Calculated properties

| Compound | System | Method | Remark | Result |
|---|---|---|---|---|
| a-Si3N4 with 4.3 F/nm² and 4.3 NH/nm² | reaction F* + Hf(NMe2)4 → NMe2* + HfF(NMe2)3 (Hf(NMe2)4 = tetrakis(dimethylamido)hafnium), 1.16 nm² cell, gas at 10 Pa | transition-state theory on HSE06-D3(BJ)//r2SCAN+rVV10 | r2SCAN+rVV10 missed its lab check on sticking probabilities; its edge-sharing tetrahedra may be unusually reactive; one patch of a glass that a learned potential made; the slab has a lower form; with estimated vibrations | log10 of the site-normalised net rate (s⁻¹) at 150 °C, parallel reactions not considered -1.3; log10 of the site-normalised net rate (s⁻¹) at 250 °C, parallel reactions not considered -2.1; log10 of the site-normalised net rate (s⁻¹) at 350 °C, parallel reactions not considered -2.6; log10 of the site-normalised net rate (s⁻¹) at 450 °C, parallel reactions not considered -3.0 |
| amorphous SiO2 with 4.1 OH per nm² | reaction [C4H12NSi]* + Ru(acac)2(CO)2 → [C4H12NSi]Ru(acac)2(CO)* + CO (Ru(acac)2(CO)2 = bis(acetylacetonato)dicarbonylruthenium) at a full inhibitor layer of bis(dimethylamino)dimethylsilane (bound by SiMe2(NMe2)2 + H* → SiC4H12N* + C2H7N; 2.1 per nm²), less one molecule per cell,, 1.45 nm² cell, gas at 10 Pa | transition-state theory on optB88-vdW//r2SCAN+rVV10 | not checked against measurements; one patch of a glass that a learned potential made; the reference layer relaxed to a lower form; the slab has a lower form; with estimated vibrations | log10 of the site-normalised net rate (s⁻¹) at 150 °C, parallel reactions not considered -17.0; log10 of the site-normalised net rate (s⁻¹) at 250 °C, parallel reactions not considered -12.5; log10 of the site-normalised net rate (s⁻¹) at 350 °C, parallel reactions not considered -11.0 |
| hydroxylated monoclinic ZrO2 (-111) surface with a bridging OH density of 4.5 nm⁻² | reaction O-H* + MoCl5 → O-MoCl4* + HCl at a full inhibitor layer of butanethiol (bound by BuSH + OH* → C4H9S* + H2O; 3.0 per nm²), 1.33 nm² cell, gas at 10 Pa | transition-state theory on optB88-vdW//r2SCAN+rVV10 | not checked against measurements; from a constrained structure, not a true saddle; with estimated vibrations | log10 of the site-normalised net rate (s⁻¹) at 250 °C, parallel reactions not considered -4.3; log10 of the site-normalised net rate (s⁻¹) at 400 °C, parallel reactions not considered -0.3; log10 of the site-normalised net rate (s⁻¹) at 550 °C, parallel reactions not considered 2.0 |
| clean Cu(111) surface | reaction Mo(NMe2)4 → C8H23MoN4* + H* (by C-H scission; Mo(NMe2)4 = tetrakis(dimethylamido)molybdenum), 0.88 nm² cell, gas at 10 Pa | transition-state theory on optB88-vdW//r2SCAN+rVV10 | r2SCAN+rVV10 missed its lab check on sticking probabilities; assumes that the H is carried off; crowded by its periodic images; with estimated vibrations | log10 of the site-normalised net rate (s⁻¹) at 150 °C, parallel reactions not considered 4.0; log10 of the site-normalised net rate (s⁻¹) at 250 °C, parallel reactions not considered 2.9; log10 of the site-normalised net rate (s⁻¹) at 350 °C, parallel reactions not considered 1.9; log10 of the site-normalised net rate (s⁻¹) at 450 °C, parallel reactions not considered 1.1 |
| clean TiN(100) surface | reaction MoCl5 → MoCl4* + Cl* at a full inhibitor layer of acetic acid (bound by AcOH → C2H3O2* + ½ H2; 5.6 per nm²), 1.78 nm² cell, gas at 10 Pa | transition-state theory on optB88-vdW//r2SCAN+rVV10 | not checked against measurements; a product has no bond to the surface, and might desorb; each molecule is taken to wait as the bound ion; from a constrained structure, not a true saddle; its electronic state is in doubt; the adsorbed precursor is ionized, so this holds only at about one per cell; the product can fall back, so it assumes a further step that takes 1 s; with estimated vibrations | log10 of the site-normalised net rate (s⁻¹) at 250 °C, parallel reactions not considered -20.1; log10 of the site-normalised net rate (s⁻¹) at 400 °C, parallel reactions not considered -17.0; log10 of the site-normalised net rate (s⁻¹) at 550 °C, parallel reactions not considered -16.6 |
| AlN(0001), with NH2 on three in four of the top Al atoms and NH3 on the rest | reaction N-H* + RuCp2 → N-Ru(C5H5)* + CpH (RuCp2 = bis(cyclopentadienyl)ruthenium), 1.00 nm² cell, gas at 10 Pa | transition-state theory on rev-vdW-DF2//r2SCAN+rVV10 | this method missed its lab check on sticking probabilities; the polar slab has an unscreened field | log10 of the site-normalised net rate (s⁻¹) at 150 °C, parallel reactions not considered -35.3; log10 of the site-normalised net rate (s⁻¹) at 250 °C, parallel reactions not considered -28.5; log10 of the site-normalised net rate (s⁻¹) at 350 °C, parallel reactions not considered -23.8; log10 of the site-normalised net rate (s⁻¹) at 450 °C, parallel reactions not considered -20.4 |
| amorphous Ta2O5 with 4.7 OH per nm² | reaction O-[C5H13O2Si]* + HfCl4 → O-HfCl3* + [C5H13O2Si]Cl at a full inhibitor layer of trimethoxy(propyl)silane (bound by Si(nPr)(OMe)3 + H* → SiC5H13O2* + CH4O; 1.6 per nm²), less one molecule per cell,, 1.27 nm² cell, gas at 10 Pa | transition-state theory on HSE06-D3(BJ)//r2SCAN+rVV10 | not checked against measurements; one patch of a glass that a learned potential made; the slab has a lower form; with estimated vibrations | log10 of the site-normalised net rate (s⁻¹) at 150 °C, parallel reactions not considered -17.1; log10 of the site-normalised net rate (s⁻¹) at 250 °C, parallel reactions not considered -11.3; log10 of the site-normalised net rate (s⁻¹) at 350 °C, parallel reactions not considered -7.4 |
| amorphous HfO2 with 6.7 OH per nm² | reaction O-[C3H9Si]* + Hf(NMe2)4 → O-Hf(NMe2)3* + [C3H9Si]NMe2 (Hf(NMe2)4 = tetrakis(dimethylamido)hafnium) at a full inhibitor layer of (dimethylamino)trimethylsilane (bound by SiMe3(NMe2) + H* → SiC3H9* + C2H7N; 2.5 per nm²), 1.19 nm² cell, gas at 10 Pa | transition-state theory on ωB97M-V//r2SCAN+rVV10 | not checked against measurements; an unconfirmed saddle; one patch of a glass that a learned potential made; other bonds change too; with estimated vibrations | log10 of the site-normalised net rate (s⁻¹) at 150 °C, parallel reactions not considered -13.9; log10 of the site-normalised net rate (s⁻¹) at 250 °C, parallel reactions not considered -12.3; log10 of the site-normalised net rate (s⁻¹) at 350 °C, parallel reactions not considered -11.2 |